{"compound": "KBa2CrO4(PO4)", "space_group": "R3m", "method": "HSE06", "net moment [μB/atom]": 0.00}
{"compound": "tetragonal lanthanum vanadate", "method": "r2SCAN+U", "net moment [μB/atom]": 0.00}
{"compound": "Fe2OsBe2Si3 (iron osmium beryllium silicide)", "space_group": "P4/mmm", "method": "r2SCAN", "net moment [μB/atom]": 0.04}
{"compound": "MgGe4S2", "space_group": "P-3m1", "method": "HSE06+D3", "net moment [μB/atom]": 0.00}
{"compound": "V3B7O12NI", "space_group": "I-4c2", "method": "r2SCAN+U", "net moment [μB/atom]": 0.33}
{"compound": "Hf3MoC4 (hafnium molybdenum carbide)", "space_group": "Cmmm", "method": "r2SCAN", "net moment [μB/atom]": 0.00}
{"compound": "KNaNb2Se4", "space_group": "P-3m1", "method": "r2SCAN+rVV10", "net moment [μB/atom]": 0.00}
{"compound": "Sc2HfB6 (scandium hafnium boride)", "space_group": "R-3m", "method": "r2SCAN", "net moment [μB/atom]": 0.00}
{"compound": "ScAl3N4 (scandium aluminum nitride)", "space_group": "P63mc", "method": "r2SCAN", "net moment [μB/atom]": 0.00}
{"compound": "La2Zr3O9 (lanthanum zirconium oxide)", "space_group": "P-1", "method": "r2SCAN", "net moment [μB/atom]": 0.00}
{"compound": "NdNiGe3 (neodymium nickel germanide)", "space_group": "Cmmm", "method": "r2SCAN", "remark": "4f moments left out", "net moment [μB/atom]": 0.00}
{"compound": "Ba8SrCaTi2Nb4O24", "space_group": "R-3m", "method": "r2SCAN", "net moment [μB/atom]": 0.00}
{"compound": "calcium metavanadate (CaV2O6)", "space_group": "P2/c", "method": "r2SCAN+U", "net moment [μB/atom]": 0.00}
{"compound": "AgGa2AsS2", "space_group": "P63mc", "method": "r2SCAN", "net moment [μB/atom]": 0.00}
{"compound": "K2SnSb2", "space_group": "Ibam", "method": "r2SCAN+rVV10", "net moment [μB/atom]": 0.00}
{"compound": "CdZnP4 (cadmium zinc phosphide)", "space_group": "Pna21", "method": "HSEsol", "net moment [μB/atom]": 0.00}
{"compound": "scandium arsenide (ScAs)", "space_group": "P63/mmc", "method": "HSEsol", "net moment [μB/atom]": 0.00}
{"compound": "CaAg2Si2 (calcium silver silicide)", "space_group": "I4/mmm", "method": "r2SCAN", "net moment [μB/atom]": 0.00}
{"compound": "Li-Mg-Ga compound Li2MgGa", "space_group": "F-43m", "method": "PBEsol", "net moment [μB/atom]": 0.00}
{"compound": "Cd2InSbTe2", "space_group": "Imm2", "method": "r2SCAN+rVV10", "net moment [μB/atom]": 0.00}
{"compound": "Mn2PdO6", "space_group": "P-31m", "method": "r2SCAN+U", "net moment [μB/atom]": 0.00}
{"compound": "SrCa2H6 (strontium calcium hydride)", "space_group": "P-3m1", "method": "HSE06+D3", "net moment [μB/atom]": 0.00}
{"compound": "AlSbSiO5", "space_group": "C2/c", "method": "HSE06+D3", "net moment [μB/atom]": 0.00}
{"compound": "Fe2Cr3O12 (iron chromium oxide)", "space_group": "Pbcn", "method": "r2SCAN+U", "net moment [μB/atom]": 0.00}
{"compound": "B3As2P", "space_group": "I-4m2", "method": "HSE06", "net moment [μB/atom]": 0.00}
{"compound": "Li2RhIr", "space_group": "P-6m2", "method": "r2SCAN+rVV10", "remark": "the magnetic order is undecided", "net moment [μB/atom]": 0.07}
{"compound": "CdSb2Se2S2", "space_group": "C2/m", "method": "r2SCAN+D4", "net moment [μB/atom]": 0.00}
{"compound": "Ca-Pt-Ga compound Ca3Pt2Ga2", "space_group": "Pbcm", "method": "r2SCAN", "net moment [μB/atom]": 0.00}
{"compound": "distrontium iridium tetroxide (Sr2IrO4)", "space_group": "Pbam", "method": "r2SCAN", "net moment [μB/atom]": 0.00, "expt.": "Sr2IrO4 (I41/acd): saturation moment per atom 0.02 μB (weak ferromagnetic moment from spin canting, approximate)"}
{"compound": "chalcopyrite BeGeP2", "method": "r2SCAN+rVV10", "net moment [μB/atom]": 0.00}
{"compound": "K2Pt2Ge", "space_group": "Immm", "method": "r2SCAN", "net moment [μB/atom]": 0.00}
{"compound": "HfTi2B6", "space_group": "P6/mmm", "method": "r2SCAN+rVV10", "net moment [μB/atom]": 0.00}